Calculated properties

r²SCAN on HSE06 geometries run on monoclinic zirconia, tantalum-lanthanum pair (Ta_Zr–La_Zr), charge -1, spin 1/2, about C1 symmetry, nucleus: O with 3 Zr at 2.09 to 2.36 Å, 1 Ta at 2.23 Å and 1 O at 2.39 Å, 2.23 Å from the atom with the most spin (remark: the sign means little, as η is near 1) finished: quadrupole coupling eQVzz/h of ¹⁷O = 1.32 MHz
r²SCAN on HSE06 geometries run on m-hafnium oxide, tungsten-strontium pair (W_Hf–Sr_Hf), charge -1, spin 1/2, about C1 symmetry, nucleus: O with 1 W at 1.95 Å and 2 Hf at 2.14 to 2.16 Å, 1.95 Å from the atom with the most spin finished: quadrupole coupling eQVzz/h of ¹⁷O = -2.74 MHz, net spin on the atom (in its Voronoi cell) = 0.038 electrons
r²SCAN on HSE06 geometries run on theta-alumina, magnesium atom occupying an aluminum lattice site (Mg_Al), charge 0, spin 1/2, on the Al site with 6 O at a mean 1.93 Å, about C1 symmetry, nucleus: O with 3 Al at 1.77 to 1.89 Å, 3.08 Å from the atom with the most spin (remark: HSE06, which gave the structure, may spread the hole too far) finished: quadrupole coupling eQVzz/h of ¹⁷O = 2.24 MHz, net spin on the atom (in its Voronoi cell) = 0.036 electrons
r²SCAN on HSE06 geometries run on HZO (Pc), tungsten-strontium pair (W_Hf–Sr_Hf), polar orthorhombic phase, Hf and Zr in alternate (001) planes, charge -2, spin 1, about C1 symmetry, nucleus: O with 2 Zr at 2.08 to 2.35 Å, 1 W at 2.12 Å and 1 Hf at 2.21 Å, 2.12 Å from the atom with the most spin finished: quadrupole coupling eQVzz/h of ¹⁷O = -2.89 MHz, net spin on the atom (in its Voronoi cell) = 0.048 electrons
r²SCAN on HSE06 geometries run on quartz (silica) (P3₂21), sodium-gallium pair (Naᵢ–Ga_Si), charge +1, spin 1/2, about C1 symmetry, nucleus: O with 2 Si at 1.59 to 1.62 Å, 2.61 Å from the atom with the most spin (remark: HSE06, which gave the structure, may spread the hole too far) finished: quadrupole coupling eQVzz/h of ¹⁷O = -4.92 MHz, net spin on the atom (in its Voronoi cell) = 0.034 electrons
r²SCAN on HSE06 geometries run on monoclinic gallium oxide, vacancy-calcium pair (V_O–Ca_Ga), charge +2, spin 1/2, on the Ga site with 4 O at a mean 1.84 Å and the O site with 3 Ga at a mean 1.91 Å, about C1 symmetry, nucleus: O with 3 Ga at 1.85 to 1.99 Å, 2.58 Å from the atom with the most spin finished: quadrupole coupling eQVzz/h of ¹⁷O = 2.78 MHz, net spin on the atom (in its Voronoi cell) = 0.153 electrons